Calculated properties

Q: What does DFT-LDA give for SnGe7Se8 (Cm) (remark: doubtful: it includes the strain energy of another functional's geometry)?
A: The energy of mixing from SnSe and GeSe in the Pnma structure is 3.317 meV/atom.